Computed values

tetragonal Li4GdLuIn2 in P4/mmm, #123 by r2SCAN → K0 45 GPa
orthorhombic RaPbO3 in Imma, #74 by r2SCAN → computed band gap Eg 0.00 eV